{"formula": "Re-doped 2H-MoS2 (P63/mmc) with 4.17% of Mo sites substituted (7.7×10²⁰ cm⁻³)", "case": "bulk layered crystal, periodic array of neutral dopants, at the undoped r2SCAN+rVV10 lattice, no spin-orbit coupling", "xc": "HSE06 on r2SCAN+rVV10 geometries", "remark": "this method missed its lab check; the sampled k-points may miss some valleys", "optical effective mass of the conduction electrons [m_0]": 0.667, "unscreened Drude plasma energy [eV]": 1.26}